Calculated properties

compound  space group  functional  K0 [GPa]  observed
hcp Au  P63/mmc, no. 194  LDA  192  Au (Fm-3m): bulk modulus = 167 GPa
ordered Sn0.625Ge0.375  P-43m, no. 215  GGA-PBEsol  49  -
LaSi2Zn3  P6/mmm, no. 191  GGA-PBE  76  -
rock-salt MgS  -  PET-MAD-S 1.6 (machine-learned potential)  82  bulk modulus = 78.9 GPa
Au6SnGe  Pmm2  PET-OMAD-S (machine-learned potential)  126  -
Na2Al2SiPb  P4mm  PET-OMat-S (machine-learned potential)  31  -
Na2PbO2  P212121  SevenNet-l3i5+D3(BJ) (machine-learned potential)  23  -
Co3GePtSi3  R3, no. 146  PET-OMat-S (machine-learned potential)  191  -